Computed values

When tungsten molybdenum silicide (W2MoSi6) (space group C222) is calculated with DFT (PBEsol) (remark: without LO-TO splitting), the ω_max(Γ) is 422 1/cm.

When AlAsGa2P2 (space group Cm) is calculated with PET-MAD-S 1.6 (machine-learned potential) (remark: without LO-TO splitting), the ω_max(Γ) is 424 1/cm.

We ran DFT (PBEsol) on GeSeSnTe (space group R3m) (remark: without LO-TO splitting) and found that its ω_max(Γ) is 165 1/cm.

We ran SevenNet-0 (machine-learned potential) on Sb2SSeTe (space group P21/m) (remark: without LO-TO splitting) and found that its ω_max(Γ) is 231 1/cm.

When Ni2GaAs (space group Pmc21) is calculated with PET-OMat-S (machine-learned potential) (remark: without LO-TO splitting), the ω_max(Γ) is 273 1/cm.

We ran DFT (PBE) on Si3Ge2Sn (space group Imm2) (remark: without LO-TO splitting) and found that its ω_max(Γ) is 441 1/cm.

When intermetallic AgCuAl2 (space group Imm2) is calculated with PET-MAD-S 1.6 (machine-learned potential) (remark: without LO-TO splitting), the ω_max(Γ) is 316 1/cm.

We ran DFT (PBEsol) on intermetallic Fe2PtNi3 (space group P4/mmm) (remark: without LO-TO splitting) and found that its ω_max(Γ) is 287 1/cm.

We ran PET-MAD-S 1.6 (machine-learned potential) on Pb6S3Se2Te (space group C2/m) (remark: without LO-TO splitting) and found that its ω_max(Γ) is 188 1/cm.

When Al4AsP3 (space group R3m) is calculated with DFT (PBEsol) (remark: without LO-TO splitting), the ω_max(Γ) is 454 1/cm.

When MnCoPd2 (space group Pmmm) is calculated with PET-OMat-S (machine-learned potential) (remark: without LO-TO splitting), the ω_max(Γ) is 216 1/cm.

When Zn4S2SeTe (space group Cm) is calculated with DFT (PBE) (remark: without LO-TO splitting), the ω_max(Γ) is 295 1/cm.